Simulation summary

Formula  Symmetry  Theory  Magnetic moment [μB per atom]
Mn4Co11Ga5  R-3m  DFT (r2SCAN)  0.00
Y2MnRuSi2  P-4m2  DFT (r2SCAN)  0.54
CoZnF₅  No. 2  r2SCAN+U  0.00
CoFeGd₂Si₂  No. 115  DFT (r2SCAN)  2.38
TiGd₂O₅  No. 62  DFT (r2SCAN)  0.44
PuNaAsO  No. 129  DFT (r2SCAN)  1.01
ScHfZnIn  P4mm  DFT (r2SCAN)  0.06
Rb₇EuFe₆O₃₄P₈  No. 2  r2SCAN+U  0.29
Y6C3Te2  C2/m  DFT (r2SCAN)  0.11
NpEuO₄  No. 15  r2SCAN+U  1.33
U3Si2  P4/mbm  DFT (r2SCAN)  0.00
Al₂NiAc₃O₉  No. 164  r2SCAN+U  0.07